Calculated properties

rev-vdW-DF2 run on MoSe₄Ti (C2/m), two-dimensional structure, 1 layer finished: workfunction = 5.80 eV
HISS run on Sr3Ag11 (C2/m), La substituting for Sr (16-fold site), 1 in 6 finished: N(E) within ~0.4 eV of EF = 0.303 states/eV per atom
r²SCAN+rVV10 run on Cl₄NaOTa (C2/m), two-dimensional structure, 2 layers (remark: doubtful: the cells may differ in a second way, such as a distortion that only some of them made, so their differences needn't come from the stated change) finished: cleaving energy = 0.12 J/m2
HSE06 run on C₂NaO₂ (P2₁/c), neutral point defect V_O (3-fold site), 40-atom cell finished: calculated maximum gap around the Fermi energy = 3.731 eV, calculated energy separation between the highest filled and lowest empty states = 3.731 eV
r2SCAN run on Cu₄GeMg₂S₅Se₃Si (Cm) finished: E_f = -0.72 eV/atom
PBEsol run on Pd₂Y₃ (100) (P4/mbm), 15.4 Å film finished: workfunction = 3.44 eV
PET-OMat-S (machine-learned potential) run on Mo₂NiTi₃ (P4/mmm), neutral point defect V_Mo, 24-atom cell, from the pure elements finished: formation energy = 1.72 eV
r2SCAN run on K2Sc2Bi2Se (I4/mmm) finished: lattice constant a = 5.091 Å, c lattice constant = 17.97 Å
HSE06 run on AsBe₂P₃Si₂ (C2) finished: average distance d_avg from P to the 4 nearest atoms = 2.215 Å, average distance d_avg from As to the 4 nearest atoms = 2.288 Å
EAM (force field) run on Co₃Fe₄Ni₉ (P4̄m2) finished: elastic stiffness constant C44 = 112.0 GPa, isotropic Poisson ratio (VRH) = 0.321
PBEsol run on Al₄Ga₃N₇ (C2/m), neutral point defect V_Ga (site 2 of 2), 42-atom cell finished: total spin moment ms of the cell = 0.914 μ_B, maximum local spin moment = 0.064 μ_B
PBEsol run on AlAs₃In₃P (Pm), point defect Pb_Al, 1 in 4 finished: calculated energy separation between the highest filled and lowest empty states = 0.000 eV